First-principles data

According to HSE, interstitial oxygen near the 4H-SiC(11-20)/SiO₂ interface (1.7 Å into the 4H-SiC from interface 2, bonded to 3 Si at charge +2, bonded to 1 C + 1 Si at charge -2, Fermi level at the VBM of 4H-SiC, against O2 molecules) (remark: one site in one model; not checked against measurements) has a ΔEf, charge state 0 of -1.44 eV. According to HSE, interstitial O near the interface of amorphous Al2O3 on amorphous In3GaZn2O8 (3.6 Å into the amorphous Al2O3 from interface 1, bonded to 1 Al + 1 In + 1 O at charge +1, bonded to 3 Al at charge -2, Fermi level at the VBM of amorphous In3GaZn2O8, against O2 molecules) (remark: one site in one model; its depth differs with its charge; not checked against measurements) has a ΔEf, charge state +1 of 0.53 eV. According to DD-PBE0, O interstitial in amorphous In-Ga-Zn-O (In:Ga:Zn = 3:1:1) (at a site where it rests at charge 0 as a peroxide ion, with O bonded to Zn at 1.99 Å, In at 2.18 Å, and O bonded to In at 2.15 Å, In at 2.24 Å, In at 2.64 Å, Fermi level at the conduction band minimum, against ½O2) (remark: a learned potential made the glass; not checked against measurements, and a related check on crystals missed; one site in one model) has a ΔEf (charge 0) of 0.60 eV. According to rev-vdW-DF2, SiH2I adsorbed on Co/Si-terminated CoSi(100) precovered with 2.6 acac per nm² (1.56 nm² cell, acac: acetylacetonate) (remark: this method missed its lab check on clean surfaces) has a formation energy relative to SiH₄(g), HI(g) and H₂(g) of -1.33 eV.